Calculated properties

According to r2SCAN, magnesium pyrovanadate [C2/m, no. 12] (biaxial ε$_∥$ = -0.5%, (100) plane) has a strain energy of 0.322 meV/atom and an avg. in-plane stress (+ = tension) of -0.856 GPa. At the r2SCAN+D3(BJ) level, Sb$_2$Se$_2$Te [R3m, no. 160] (uniaxial [0001] strain of -3%, laterally clamped) shows a strain energy of 3.554 meV/atom and a uniaxial normal stress (compression negative) of -1.410 GPa. According to PET-OMAD-S+D3(BJ) (machine-learned potential), BSeCl [Amm2, no. 38] (uniaxially strained by +2% along [010]) (remark: doubtful: it relaxed to a cell whose proportions differ from the given one's by over 8%) has a strain energy of 0.444 meV/atom and a uniaxial normal stress (compression negative) of 0.318 GPa. At the PBEsol level, magnesium sesquicarbide [C2/m, no. 12] (biaxial ε$_∥$ = +3%, (100) plane) shows a strain energy of 7.863 meV/atom and an avg. in-plane stress (+ = tension) of 3.682 GPa. At the PBEsol level, KTlS$_3$ [Cmc2$_1$, no. 36] (+1.12% shear, axes [001] and [010]) shows a strain energy of 0.088 meV/atom and a shear stress σ$_s$ of 0.100 GPa. At the r2SCAN+rVV10 level, Fr2NbOF5 [I4mm] (-3% uniaxial strain along [100]) shows a strain energy of 0.983 meV/atom and a uniaxial normal stress (compression negative) of -0.529 GPa. According to EAM (force field), FePdCu2 [P4mm] (-1% uniaxial strain along [100]) has a strain energy of 0.128 meV/atom and a uniaxial normal stress (compression negative) of -0.331 GPa. At the PET-MAD-S 1.6 (machine-learned potential) level, hexagonal-diamond Ge [P63/mmc] (-3% uniaxial strain along [1-100]) shows a strain energy of 6.951 meV/atom and a uniaxial normal stress (compression negative) of -3.235 GPa. At the optB86b-vdW level, gold [Fm$\bar{3}$m, no. 225] (uniaxially strained by +1.5% along [111]) (remark: doubtful: the k-mesh, or the interpolation on it, may be too coarse) shows a strain energy of 0.089 meV/atom and a uniaxial normal stress (compression negative) of 0.703 GPa. According to PBEsol, AgCuTl$_2$S$_4$ [I$\bar{4}$2m, no. 121] (biaxial ε$_∥$ = +1.2%, (001) plane) has a strain energy of 1.034 meV/atom and an avg. in-plane stress (+ = tension) of 0.571 GPa. At the HSE06 level, CdLa$_3$O [Pm$\bar{3}$m, no. 221] (uniaxially strained by -1% along [110]) shows a strain energy of 0.837 meV/atom and a uniaxial normal stress (compression negative) of -0.993 GPa. According to rSCAN, ScInN2 [P-4m2] (-1.5% uniaxial strain along [001]) has a strain energy of 0.571 meV/atom and a uniaxial normal stress (compression negative) of -0.991 GPa. According to r2SCAN, HgZnSn$_2$Sb$_4$ [I$\bar{4}$, no. 82] (+4.5% shear, axes [110] and [001]) has a strain energy of 6.232 meV/atom and a shear stress σ$_s$ of 1.359 GPa. According to MACE-MPA-0 (machine-learned potential), ordered CaAs$_{0.25}$P$_{2.75}$ [P1, no. 1] (biaxial ε$_∥$ = -1%, (100) plane) has a strain energy of 0.875 meV/atom and an avg. in-plane stress (+ = tension) of -0.621 GPa. According to PBEsol, KLuSe$_2$ [P$\bar{3}$m1, no. 164] (biaxial ε$_∥$ = -2%, (10$\bar{1}$0) plane) has a strain energy of 6.048 meV/atom and an avg. in-plane stress (+ = tension) of -1.816 GPa. According to optB88-vdW, gray selenium (uniaxially strained by +1.5% along [1$\bar{1}$00]) (remark: doubtful: it relaxed to a cell whose proportions differ from the given one's by over 8%) has a strain energy of 0.290 meV/atom and a uniaxial normal stress (compression negative) of 0.237 GPa. According to MEAM (force field), nickel trialuminide [C2/m, no. 12] (uniaxially strained by +1% along [100]) has a strain energy of 3.716 meV/atom and a uniaxial normal stress (compression negative) of 0.687 GPa. At the vdW-DF-cx level, AlSiCN [P3m1] (+2.4% biaxial strain in the (0001) plane) shows a strain energy of 18.50 meV/atom and an avg. in-plane stress (+ = tension) of 11.15 GPa. According to r2SCAN, InGaAl2N4 [R-3m] (+2% biaxial strain in the (0001) plane, other dimensions held) has a strain energy of 14.18 meV/atom and an avg. in-plane stress (+ = tension) of 11.55 GPa. At the LDA level, Pb$_3$MgSe$_2$Te$_2$ [R3m, no. 160] (biaxially strained by +2% in the (10$\bar{1}$0) plane, cell otherwise fixed) shows a strain energy of 8.259 meV/atom and an avg. in-plane stress (+ = tension) of 2.268 GPa. According to LDA, SnGe7C2 [I-4m2] (-1% biaxial strain in the (100) plane) has a strain energy of 0.553 meV/atom and an avg. in-plane stress (+ = tension) of -0.557 GPa. According to PBEsol, BeCdSe2 [Cm] (-1.5% biaxial strain in the (010) plane) has a strain energy of 3.791 meV/atom and an avg. in-plane stress (+ = tension) of -1.861 GPa. According to SevenNet-0 (machine-learned potential), NbVW [P$\bar{3}$m1, no. 164] (+3.6% shear, axes [0001] and [1$\bar{1}$00]) has a strain energy of 2.829 meV/atom and a shear stress σ$_s$ of 1.575 GPa. According to r2SCAN, BiTeF [P6$_3$mc, no. 186] (biaxial ε$_∥$ = -2%, (0001) plane) has a strain energy of 6.142 meV/atom and an avg. in-plane stress (+ = tension) of -1.800 GPa. At the SCAN+rVV10 level, In$_2$GaAlP$_4$ [Pm, no. 6] (uniaxially strained by -3% along [010]) shows a strain energy of 8.528 meV/atom and a uniaxial normal stress (compression negative) of -4.041 GPa. According to PET-MAD-S 1.6 (machine-learned potential), Mg$_2$CdSc$_6$In$_3$ [C2/m, no. 12] (biaxial ε$_∥$ = -1.2%, (100) plane) has a strain energy of 2.405 meV/atom and an avg. in-plane stress (+ = tension) of -1.439 GPa. According to PBEsol, CaO$_3$ [Aea2, no. 41] (biaxial ε$_∥$ = +0.5%, (001) plane) has a strain energy of 0.223 meV/atom and an avg. in-plane stress (+ = tension) of 0.607 GPa. According to LDA, MgCa$_2$F$_6$ [P$\bar{3}$1m, no. 162] (uniaxially strained by -3% along [0001]) has a strain energy of 2.255 meV/atom and a uniaxial normal stress (compression negative) of -1.527 GPa. According to optB88-vdW, ordered SnS0.25Se0.25Te0.5 [R3m, no. 160] (biaxially strained by +3.6% in the (11-20) plane, cell otherwise fixed) (remark: doubtful: the cells may differ in a second way, such as a distortion that only some of them made, so their differences needn't come from the stated change) has a strain energy of 16.06 meV/atom. According to r2SCAN, chalcopyrite AgInS2 [I-42d] (-1.5% biaxial strain in the (001) plane) has a strain energy of 1.576 meV/atom and an avg. in-plane stress (+ = tension) of -0.672 GPa. According to r2SCAN, ordered Sc$_{0.5}$Al$_{0.5}$N [Pmmn, no. 59] (uniaxially strained by +1.5% along [100]) has a strain energy of 3.169 meV/atom and a uniaxial normal stress (compression negative) of 6.969 GPa. At the SevenNet-0 (machine-learned potential) level, TaRh$_2$B$_4$ [Immm, no. 71] (uniaxially strained by +0.75% along [001]) (remark: doubtful: it relaxed to a cell whose proportions differ from the given one's by over 8%) shows a strain energy of 0.280 meV/atom and a uniaxial normal stress (compression negative) of 1.220 GPa.